With r2SCAN+rVV10, we obtain for a free-standing (110) film of 6 cation layers cut from tetragonal (P42/nmc) HfO2 (indexed on a 3.6 × 3.6 × 5.2 Å cell, with 2 × (O added as a peroxide) on each face per 26 Å² cell) (remark: not checked against measurements) a surface energy (mean of both faces, relative to the crystal and free O2 at 0 K) of 2.02 J/m², an energy relative to the bulk monoclinic (P21/c) phase and free O2 at 0 K of 673.3 meV per cation, an energy of the crystal that it was cut from relative to the bulk monoclinic (P21/c) phase of 127.8 meV per cation and a magnitude of the difference between its faces' vacuum levels of 0.01 eV.
With LDA on r2SCAN+rVV10 geometries, we obtain for an M-phase (P21/c) ZrO₂ (001) film with 6 layers of metal ions and vacuum on both sides (2 × (O → 2 F) per face per cell, cell area 27 Å²) (remark: not checked against measurements) a surface energy (mean of both faces, relative to the crystal and free HF and H2O at 0 K) of -1.04 J/m², an energy relative to the bulk monoclinic (P21/c) phase and free HF and H2O at 0 K of -289.9 meV per cation, an energy change from the bare film (per O replaced by 2 F, taking up HF and giving off H2O, negative if favorable) of -2.411 eV and a magnitude of the difference between its faces' vacuum levels of 0.00 eV.
With PBEsol on r2SCAN+rVV10 geometries, we obtain for a substrate-free film of 5 cation planes cut parallel to (100) from a halite-type GaN crystal (Fm-3m) (uncovered surfaces) (remark: not checked against measurements) a surface energy (mean of both faces) of 1.05 J/m², an energy relative to the bulk wurtzite (P63mc) phase of 1105.6 meV per cation, an energy of the crystal that it was cut from relative to the bulk wurtzite (P63mc) phase of 873.2 meV per cation and a magnitude of the difference between its faces' vacuum levels of 0.01 eV.
With PBEsol on r2SCAN+rVV10 geometries, we obtain for a t-Hf₀.₅Zr₀.₅O₂ (001) slab in vacuum (P42/nmc, 2 cation layers) (indexed on a 3.6 × 3.6 × 5.2 Å cell, Hf and Zr in alternate planes, in-plane lattice relaxed, with areas as cut, bare, held to its symmetry) (remark: not checked against measurements; keeps its phase only while its symmetry is held) a surface energy (mean of both faces) of 0.70 J/m², an energy relative to the bulk monoclinic (P21/c) phase of 668.0 meV per cation and a magnitude of the difference between its faces' vacuum levels of 0.00 eV.
With r2SCAN+rVV10//rev-vdW-DF2, we obtain for the (130) surface plane of zirconium disilicide in Cmcm (outer planes as cut: Zr/Si/Si/Zr at depths of 0.0/0.1/1.0/1.1 Å, axes: 3.7 × 14.8 × 3.7 Å) (remark: not checked against measurements) a surface energy (at mid-range chemical potentials) of 2.07 J/m².
With PBEsol on r2SCAN+rVV10 geometries, we obtain for a free-standing rutile (P42/mnm) TiO₂(110) slab with 4 cation layers (2×1 surface supercell (38 Å²), each surface carrying 2 additional O as peroxo species) (remark: not checked against measurements) a surface energy (mean of both faces, relative to the crystal and free O2 at 0 K) of 1.15 J/m², an energy change from the bare film (per O added as a peroxide, taking up O2, negative if favorable) of 0.746 eV and a magnitude of the difference between its faces' vacuum levels of 0.00 eV.
Calculations on the (775) surface of Pt in Fm-3m (unreconstructed, vicinal to (111)) with RPBE on rescaled PBEsol geometries (remark: not checked against measurements) yield a surface energy of 1.32 J/m². When Pt (Fm-3m) is measured, the mean surface energy is 2.28 J/m² (at the melting point).
Calculations on the (110) surface of CuAl in C2/m (outer planes as cut: Cu/Al/Al/Al at depths of 0.0/0.5/0.9/1.4 Å, axes: 12.1 × 4.1 × 6.9 Å) with rev-vdW-DF2 (remark: not checked against measurements) yield a surface energy (at mid-range chemical potentials) of 1.70 J/m², a surface energy (Al-poor limit) of 1.72 J/m² and a surface energy (Al-rich limit) of 1.68 J/m².
Calculations on the (100) surface plane of dinickel silicide in Pnma (outer planes as cut: Ni/Ni/Si/Si at depths of 0.0/0.6/0.9/1.2 Å, axes: 5.0 × 3.7 × 7.0 Å) with RPBE//rev-vdW-DF2 (remark: not checked against measurements) yield a surface energy of 1.55 J/m².
With rev-vdW-DF2, we obtain for the (201) surface plane of PdAl in P2₁3 (outer planes as cut: Pd/Pd/Pd/Al at depths of 0.0/0.4/0.6/0.8 Å) (remark: not checked against measurements) a surface energy (at mid-range chemical potentials) of 2.00 J/m², a surface energy (Al-poor limit) of 1.87 J/m² and a surface energy (Al-rich limit) of 2.14 J/m².
With PBEsol on r2SCAN+rVV10 geometries, we obtain for a free-standing α-Al₂O₃(112̄0) slab (corundum, R3̄c) with 6 cation layers (planes indexed using lattice constants 4.8, 4.8, 13.0 Å, after adsorption of 2 HCl on each face of the 36 Å² cell) (remark: not checked against measurements) a surface energy (mean of both faces, relative to the crystal and free HCl at 0 K) of 0.56 J/m², an energy relative to the bulk α (corundum, R-3c) phase and free HCl at 0 K of 104.2 meV per cation and an energy change from the bare film (per HCl taken up, negative if favorable) of -1.766 eV.
Calculations on an unsupported slab model of β-Ga₂O₃(2̄01) built from 6 cation layers of the C2/m crystal (indices based on a 12.2 × 3.0 × 5.8 Å unit cell, 2×1 supercell, coverage of 6 H₂O per 45 Å² on each side) with r2SCAN+rVV10 (remark: this method missed its lab check) yield a surface energy (mean of both faces, relative to the crystal and free H2O at 0 K) of -1.17 J/m² and an energy change from the bare film (per H2O taken up, negative if favorable) of -1.147 eV.